First-principles data

Task: estimate the DFT-HSE06 result for PbSnS2 (Amm2) (+2% biaxial strain in the (001) plane) (remark: doubtful: the k-points may have missed a band edge, or a crossing of bands).
Answer: calculated E_gap 1.39 eV
Experimentally, unstrained PbSnS2 (Pnma) has an optical gap of 1.05 eV.

Task: estimate the DFT-HSE06 result for KTaO3 (Pm-3m) (-1% biaxial strain in the (110) plane).
Answer: calculated E_gap 3.51 eV
In the lab, unstrained KTaO3 (perovskite, Pm-3m) shows a band gap of 3.5 eV.

Q: What does SCAN+rVV10 give for Li₂TaO₃ (C2/m) (ordered variant in C2/m)?
A: The calculated E_gap is 0.62 eV.

Task: estimate the DFT (LDA) result for B1 yttrium nitride (under uniaxial strain of -1% in the [001] direction).
Answer: calculated E_gap 0.00 eV
As measured, unstrained YN (Fm-3m) has a band gap of 1.5 eV.

Q: What does HSE06+D3 give for C₂N₄O₄Se₃ (C2/c) (at the lattice parameters of C₂N₄O₄S₃)?
A: The calculated E_gap is 1.95 eV.

Q: What does evGW0@r2SCAN give for Ca5MgTe5S (Cm) (-1.5% biaxial strain in the (100) plane)?
A: The calculated E_gap is 3.04 eV.

Task: estimate the HSE06+D3(BJ) result for C₈H₁₈N₂O₄ (C2/m) (under an applied pressure of 6 GPa).
Answer: calculated E_gap 6.45 eV

Task: estimate the evGW0@PBEsol result for C₈H₈N₂O₂ (C2/c).
Answer: calculated E_gap 4.71 eV

Q: What does DFT-HSE06 give for Ga₅C₃N (P6₃mc)?
A: The calculated E_gap is 1.29 eV.

Task: estimate the rev-vdW-DF2 result for Hf₃TiSe₈ (R-3m) (under an applied pressure of 6 GPa).
Answer: calculated E_gap 0.00 eV

Q: What does rev-vdW-DF2 give for VNO₂F₆ (Cmmm) (under an applied pressure of 1 GPa)?
A: The calculated E_gap is 3.04 eV.

Task: estimate the GW (G0W0 from r2SCAN) result for InSiO₃ (P-31m).
Answer: calculated E_gap 4.11 eV